Simulation summary

With LAK on r2SCAN geometries, we obtain for an In atom (bonded to 5 O; to 6 O without the defect; 3.50 Å from the defect) at an O vacancy (charge +2; the missing O was bonded to 1 In and 2 Ga; nearest metals Ga at 2.1 Å, Ga at 2.4 Å, Ga at 2.8 Å, In at 3.2 Å and Ga at 3.4 Å) in In-Ga-O in the amorphous phase (In:Ga at. ratio 1:2) (remark: such values missed their lab check, which had only other elements; a learned potential made the glass; includes a lasting rearrangement of the glass) a ¹¹⁵In quadrupolar coupling constant C_Q of 135 MHz.
Calculations on an In atom (bonded to 5 O; 2.91 Å from the defect) at interstitial H (charge -1; as a hydroxyl; nearest metals In at 2.5 Å, In at 2.6 Å, In at 2.6 Å, In at 2.8 Å and In at 2.9 Å) in amorphous In-Zn oxide (In:Zn = 5:1) with r²SCAN (remark: such values missed their lab check, which had only other elements; a learned potential made the glass; it may ionize in a larger cell; metals trap two of the electrons, and in HSE06 such forms are almost never as stable as charge +1) yield a ¹¹⁵In quadrupolar coupling constant C_Q of 198 MHz and an electric field gradient asymmetry parameter of 0.47.
With r²SCAN, we obtain for an In atom (bonded to 6 O; 3.63 Å from the defect) at an O vacancy with one H 2.5 Å away (charge -1; as H on metal; the missing O was bonded to 3 In; the metals nearest to the vacant site are In at 1.7 Å, In at 2.0 Å, In at 2.5 Å, In at 3.3 Å and In at 4.0 Å) in non-crystalline In2O3 (remark: such values missed their lab check, which had only other elements; a learned potential made the glass; it may ionize in a larger cell; metals trap two of the electrons, and in HSE06 such forms are almost never as stable as charge +1) a ¹¹⁵In quadrupolar coupling constant C_Q of -189 MHz and an electric field gradient asymmetry parameter of 0.82.
Calculations on an In atom (bonded to 5 O; 3.96 Å from the defect) at an O vacancy (charge 0; the missing O was bonded to 1 Ga and 3 Zn; nearest metals Zn at 1.2 Å, Ga at 1.9 Å, Zn at 2.3 Å, Zn at 2.6 Å and Zn at 3.6 Å) in amorphous In-Ga-Zn-O (In:Ga:Zn = 2:1:2) with LAK on r2SCAN geometries (remark: such values missed their lab check, which had only other elements; a learned potential made the glass) yield a ¹¹⁵In quadrupolar coupling constant C_Q of -291 MHz.
With HSE06 on r2SCAN geometries, we obtain for an In atom (bonded to 5 O at 2.07 to 2.22 Å) in In-Ga-O in the amorphous phase (In:Ga at. ratio 1:1) (quenched sample no. 5, free of defects) (remark: such values missed their lab check, which had only other elements; a learned potential made the glass) a ¹¹⁵In quadrupolar coupling constant C_Q of 191 MHz.
With r²SCAN, we obtain for an In atom (bonded to 5 O; 3.95 Å from the defect) at an O vacancy holding one H (charge -1; as H on metal; the missing O was bonded to 2 In and 2 Ga; nearest metals In at 1.6 Å, In at 2.0 Å, Ga at 2.2 Å, Ga at 3.0 Å and Ga at 3.3 Å) in In-Ga-O in the amorphous phase (In:Ga at. ratio 2:1) (remark: such values missed their lab check, which had only other elements; a learned potential made the glass; it may ionize in a larger cell; metals trap two of the electrons, and in HSE06 such forms are almost never as stable as charge +1; includes a lasting rearrangement of the glass) a ¹¹⁵In quadrupolar coupling constant C_Q of -401 MHz and an electric field gradient asymmetry parameter of 0.15.
Calculations on an In atom (bonded to 6 O; 2.97 Å from the defect) at interstitial H (charge -1; as H on metal; nearest metals In at 1.9 Å, In at 2.0 Å, Zn at 2.5 Å, Zn at 2.8 Å and In at 3.0 Å) in In-Zn-O in the amorphous phase (In:Zn at. ratio 2:1) with r²SCAN (remark: such values missed their lab check, which had only other elements; a learned potential made the glass; usually not the lowest form at this charge) yield a ¹¹⁵In quadrupolar coupling constant C_Q of 202 MHz and an electric field gradient asymmetry parameter of 0.79.
With HSE06 on r2SCAN geometries, we obtain for an In atom (bonded to 5 O; 3.00 Å from the defect) at interstitial H (charge -1; as H on metal; nearest metals In at 1.8 Å, In at 3.0 Å, Ga at 3.1 Å, Ga at 3.2 Å and Ga at 3.2 Å) in amorphous In-Ga-Zn-O (In:Ga:Zn = 1:4:1) (remark: such values missed their lab check, which had only other elements; a learned potential made the glass; usually not the lowest form at this charge; includes a lasting rearrangement of the glass) a ¹¹⁵In quadrupolar coupling constant C_Q of 313 MHz.
With HSE06 on r2SCAN geometries, we obtain for an In atom (with a share of the trapped electrons; neighbours O at 2.10, 2.16, 2.21, 2.32 and 2.43 Å; nearest metal In at 2.93 Å; 2.58 Å from the defect) at interstitial H (charge -1; as a hydroxyl; nearest metals Ga at 2.5 Å, In at 2.6 Å, In at 2.6 Å, Ga at 2.6 Å and In at 3.1 Å) in amorphous In-Ga-Zn-O (In:Ga:Zn = 3:1:1) (remark: such values missed their lab check, which had only other elements; a learned potential made the glass; metals trap two of the electrons, and in HSE06 such forms are almost never as stable as charge +1) a ¹¹⁵In quadrupolar coupling constant C_Q of 264 MHz and an electric field gradient asymmetry parameter of 0.52.
With HSE06 on r2SCAN geometries, we obtain for an In atom (bonded to 5 O; to 6 O without the defect; 2.51 Å from the defect) at an O vacancy (charge +2; the missing O was bonded to 4 In; nearest metals In at 2.2 Å, In at 2.5 Å, In at 2.5 Å, In at 2.6 Å and In at 3.1 Å) in amorphous In-Ga-Zn-O (In:Ga:Zn = 4:1:1) (remark: such values missed their lab check, which had only other elements; a learned potential made the glass) a ¹¹⁵In quadrupolar coupling constant C_Q of 206 MHz.
Calculations on an In atom (bonded to 6 O; 3.57 Å from the defect) at interstitial H (charge +1; as a hydroxyl; nearest metals Ga at 2.5 Å, In at 2.6 Å, Ga at 2.7 Å, In at 2.9 Å and Ga at 2.9 Å) in amorphous In-Ga-Zn-O (In:Ga:Zn = 2:3:1) with HSE06 on r2SCAN geometries (remark: such values missed their lab check, which had only other elements; a learned potential made the glass; the sign means little, as η is near 1) yield a ¹¹⁵In quadrupolar coupling constant C_Q of -167 MHz.
Calculations on an In atom (bonded to 6 O at 2.15 to 2.27 Å) in amorphous In-Zn oxide (In:Zn = 1:2) (defect-free, quenched sample 7) with HSE06 on r2SCAN geometries (remark: such values missed their lab check, which had only other elements; a learned potential made the glass) yield a ¹¹⁵In quadrupolar coupling constant C_Q of 95 MHz.